DFT results

Within PET-OMat-S (machine-learned potential), a tellurium atom occupying an arsenic lattice site (Te_{As}) (site 3 of 5) in Ga6PAs5 (space group Pm) (1/10 substitution) is found to have a substitution energy E_sub of 0.46 eV.

Within r2SCAN+SOC, a sodium atom occupying a strontium lattice site (Na_{Sr}) in SrRuIr2Ga4 (space group R-3m) (1/4 substitution) (remark: doubtful: it includes the strain energy of another functional's geometry) is found to have a substitution energy E_sub of 1.60 eV.

A platinum atom occupying a palladium lattice site (Pt_{Pd}) (next to 2 Ge and 9 Pd) in Pd5Ge (space group C2/m) (1/30 substitution) was studied in HSE06, where its substitution energy E_sub equals 0.19 eV.

A silicon atom occupying an arsenic lattice site (Si_{As}) in SrAsH (space group P2_1/m) (1/16 substitution) was studied in vdW-DF-cx (remark: doubtful: it includes the strain energy of another functional's geometry), where its substitution energy E_sub equals 2.10 eV.

Within PBEsol, a selenium atom occupying a tellurium lattice site (Se_{Te}) in Ca2TeCl2 (space group P-3m1) (1/6 substitution) is found to have a substitution energy E_sub of -0.66 eV.

A magnesium atom occupying a tin lattice site (Mg_{Sn}) (site 1 of 3) in ordered Sn1.5Si5.5C (space group P3m1) (1/9 substitution) was studied in r2SCAN, where its substitution energy E_sub equals 0.17 eV.

Within HSE06, a scandium atom occupying a bismuth lattice site (Sc_{Bi}) in anti-ThCr2Si2-type La2BiO2 (1/5 substitution) is found to have a substitution energy E_sub of 2.09 eV.

Within PBEsol, a cadmium atom occupying a zinc lattice site (Cd_{Zn}) (6-fold site) in ScZn2 (space group P6_3/mmc) (1/24 substitution) is found to have a substitution energy E_sub of 0.37 eV.

A manganese atom occupying a tantalum lattice site (Mn_{Ta}) (site 3 of 3) in ordered TaW0.8Mo0.2 (space group P4/mmm) (1/20 substitution) was studied in MACE-MPA-0 (machine-learned potential), where its substitution energy E_sub equals 0.95 eV.

Within PET-OMAD-S (machine-learned potential), an indium atom occupying an aluminum lattice site (In_{Al}) (next to 1 Au and 3 Ge) in CaAuAl4Ge2 (space group R-3m) (1/16 substitution) is found to have a substitution energy E_sub of 0.36 eV.

Within SevenNet-0 (machine-learned potential), an oxygen atom occupying a nitrogen lattice site (O_{N}) (site 2 of 2) in Hf8CN4 (space group R-3m) (1/8 substitution) is found to have a substitution energy E_sub of -0.93 eV.

Within MACE-MPA-0 (machine-learned potential), a tin atom occupying a copper lattice site (Sn_{Cu}) (site 1 of 2) in enargite-type copper thiophosphate (1/12 substitution) is found to have a substitution energy E_sub of 0.97 eV.

An antimony atom occupying a sulfur lattice site (Sb_{S}) in AgCu2TiS4 (space group I-42m) (1/16 substitution) was studied in r2SCAN, where its substitution energy E_sub equals 1.59 eV.

Within PBEsol, a germanium atom occupying a gallium lattice site (Ge_{Ga}) in Ag6ZnGa (space group P4/mmm) (1/4 substitution) is found to have a substitution energy E_sub of 0.52 eV.

Within HSE06, a silicon atom occupying a carbon lattice site (Si_{C}) (site 2 of 3) in Zr7C3N4 (space group Cm) (1/9 substitution) is found to have a substitution energy E_sub of 3.61 eV.

Within SCAN+rVV10, a sulfur atom occupying a nitrogen lattice site (S_{N}) in LaHfNO2 (space group I2_12_12_1) (1/6 substitution) (remark: doubtful: it includes the strain energy of another functional's geometry) is found to have a substitution energy E_sub of 1.96 eV.

Within PBEsol, a carbon atom occupying a silicon lattice site (C_{Si}) in Ge5Si (space group R32) (1/8 substitution) is found to have a substitution energy E_sub of 1.88 eV.

A nickel atom occupying a platinum lattice site (Ni_{Pt}) in PtPd6Au (space group P4/mmm) (1/4 substitution) was studied in PBEsol, where its substitution energy E_sub equals 0.26 eV.

Within r2SCAN+SOC, a tantalum atom occupying a titanium lattice site (Ta_{Ti}) (site 1 of 3) in Ti5Rh3 (space group P4/mmm) (1/20 substitution) (remark: doubtful: it includes the strain energy of another functional's geometry) is found to have a substitution energy E_sub of 1.08 eV.

A chlorine atom occupying a fluorine lattice site (Cl_{F}) (site 2 of 3) in Pd2F5 (space group P-1) (1/20 substitution) was studied in BEEF-vdW (remark: doubtful: it includes the strain energy of another functional's geometry), where its substitution energy E_sub equals 1.29 eV.

A bismuth atom occupying a germanium lattice site (Bi_{Ge}) (site 1 of 2) in Y8Ge5Te (space group I-4) (1/10 substitution) was studied in TM (remark: doubtful: it includes the strain energy of another functional's geometry), where its substitution energy E_sub equals 0.44 eV.

Within SevenNet-l3i5+D3(BJ) (machine-learned potential), an yttrium atom occupying a strontium lattice site (Y_{Sr}) in Sr2ScBiO6 (space group P2_1/c) (1/8 substitution) is found to have a substitution energy E_sub of -1.80 eV.

A palladium atom occupying a nickel lattice site (Pd_{Ni}) in NiSeS (space group P2_13) (1/8 substitution) was studied in r2SCAN, where its substitution energy E_sub equals 0.14 eV.

Within vdW-DF-C09, Cu substituting for Rh (next to 1 P) in Rh2Ni2AsP (space group P4mm) (1 in 8) (remark: doubtful: it includes the strain energy of another functional's geometry) is found to have a substitution energy E_sub of 1.64 eV.

Within MACE-MPA-0 (machine-learned potential), Ge substituting for Al in Sc2Cu4Ga3Al (space group P-4m2) (1 in 4) is found to have a substitution energy E_sub of 0.25 eV.

A niobium atom occupying a vanadium lattice site (Nb_{V}) (next to 4 Pt and 10 V) in V7Pt (space group I4/mmm) (1/28 substitution) was studied in r2SCAN, where its substitution energy E_sub equals 0.16 eV.

Within TM, Hf substituting for Ca in BaCaZnIn (space group F-43m) (1 in 8) (remark: doubtful: it includes the strain energy of another functional's geometry) is found to have a substitution energy E_sub of 1.30 eV.

Within HSE06, a germanium atom occupying a silicon lattice site (Ge_{Si}) in Ir2Si (space group Pnma) (1/8 substitution) is found to have a substitution energy E_sub of 1.22 eV.

Ga substituting for Al in Ti3Ir2NiAl3 (space group P-62m) (1 in 9) was studied in PET-MAD-S 1.6 (machine-learned potential), where its substitution energy E_sub equals 0.13 eV.

A silver atom occupying a gold lattice site (Ag_{Au}) in LiAuC2 (space group P-6m2) (1/12 substitution) was studied in PET-OMat-S (machine-learned potential), where its substitution energy E_sub equals 0.64 eV.

A tantalum atom occupying a tungsten lattice site (Ta_{W}) in sodium tungstate (space group I4_1/amd) (1/4 substitution) was studied in LAK (remark: doubtful: it includes the strain energy of another functional's geometry), where its substitution energy E_sub equals 0.98 eV.

Bi substituting for S (site 3 of 3) in Zn5S3Te2 (space group R3m) (1 in 12) was studied in PBEsol, where its substitution energy E_sub equals 2.83 eV.